Calculated properties

We ran r2SCAN on tetragonal GaLa₅Ge₂ in I4/mcm and found that its volume is 29.4 Å³/atom.
When YPd4Pt in C2/m is calculated with r2SCAN, the Vzz(Pt) is 20.3 ×10²¹ V/m² and the EFG asymmetry (Pt) is 0.05.
When monoclinic NpYLi₂Te₄ in P2/m is calculated with r²SCAN+rVV10, the ΔE_hull is 11 meV/atom.
When monoclinic CdAg₄Ge₂S₇ in Cc is calculated with r²SCAN with spin–orbit coupling (remark: The undoped crystal's own electrons and holes change the coefficient by 10 μV/K or more up to 10¹⁸ per cm³ at 900 K, and the second set's often at heavier doping and lower temperature too. Those values hang on the gap, and on giving electrons and holes the same relaxation time. r2SCAN usually makes a gap too narrow. HSE06 gives these bands a gap of 1.85 eV), the intrinsic σ/τ along the most conductive axis at 600 K is 0.00013 ×10¹⁸ per Ω m s, the undoped σ/τ along the second-best conducting axis at 600 K is 0.00011 ×10¹⁸ per Ω m s and the smallest principal value of intrinsic σ/τ at 600 K is 0.00011 ×10¹⁸ per Ω m s.
When Zr5B6 in Cmmm is calculated with r2SCAN, the net spin moment is 0.00 Bohr magnetons per atom.
We ran r2SCAN on distorted inverse spinel VCuLiO₄ (T = 300 K) and found that its median lifetime of heat-carrying phonons along the direction of lowest thermal conductivity is 4.1 ps.
We ran r2SCAN on orthorhombic Ti₅Hf in Immm and found that its average Bader charge of Ti is 0.07 e.
When cubic Al₂IrCo in Fm3̄m is calculated with r²SCAN with spin–orbit coupling, the Co orbital moment for magnetization along the c axis is -0.002 μ_B, the Ir orbital moment for magnetization along the c axis is 0.005 μ_B, the orbital magnetic moment of cobalt with spins along the a axis is 0.035 μ_B and the orbital magnetic moment of iridium with spins along the a axis is 0.010 μ_B.
We ran r2SCAN on the 193Ir Mössbauer resonance in rhombohedral Au₃Ir₃La₈N in R3̄m and found that its quadrupolar splitting for Ir is 0.80 mm/s, its Vzz(Ir) is 5.08 ×10²¹ V/m² and its EFG asymmetry (Ir) is 0.35.
We ran r²SCAN with spin–orbit coupling on orthorhombic Mn₂SrS₄ in Fdd2 and found that its orbital moment μL of Mn for b-axis magnetisation is -0.001 μ_B and its Mn orbital moment for magnetization along the c axis is 0.004 μ_B.
We ran r2SCAN on Pt2PdGa in Fmmm and found that its width of the photon-energy range with hyperbolic dispersion is 0.00 eV.
When SrZrN₂ (101̄4) [R3̄m]/GeO₂ (101̄1) [P3₁21] is calculated with r²SCAN+rVV10, the ideal work of separation (W_sep) is 1.23 J/m2 and the interfacial dipole energy is -3.26 eV.